Computed values

Formula  Case  Functional  Remark  Core-level F 1s binding-energy shift (relative to F on O's site at charge +1) [eV]  Initial-state part of the F 1s shift (relative to F on O's site at charge +1) [eV]  Final-state (screening) part of the F 1s shift (relative to F on O's site at charge +1) [eV]
alpha-OSn  F_O-In_Sn associate, charge 0, atom: F with 3 Sn at 2.32 to 2.36 Å, 1 In at 2.51 Å and 4 O at 2.62 to 2.71 Å, part of the defect  r2SCAN ΔSCF  such values missed their lab check, which had only other elements  -0.38  -0.38  0.00